* PdP2 in C2/c, -0.8% uniaxial strain along [001]: GGA-PBEsol volume 16.4 Å³ per atom